Calculated properties

We ran PBEsol on CoFe4NiPt2 [Pmmm] (1/1 superlattice) and found that its average distance from Ni to its 12 nearest neighbors is 2.556 Å. When Mo4NiPtAg2 [Pmm2] (2 + 2 superlattice) is calculated with PBE, the average distance from Ni to its 12 nearest neighbors is 2.767 Å. We ran PBE on Ir2Cu3Ni3 [P2/m] (1 + 1 superlattice) and found that its average distance from Ni to its 12 nearest neighbors is 2.591 Å and its average distance from Cu to its 12 nearest neighbors is 2.595 Å. We ran PBEsol on AgCuNiSn [Pm] and found that its average distance from Ni to its 12 nearest neighbors is 2.752 Å. We ran PBE on CoFe2NiPt3Rh [Pm] (2/2 superlattice) and found that its average distance from Ni to its 12 nearest neighbors is 2.652 Å and its average distance from Rh to its 12 nearest neighbors is 2.689 Å. When FeCoNi [Pmc21] (2 + 2 superlattice) is calculated with PBE, the average distance from Ni to its 12 nearest neighbors is 2.504 Å.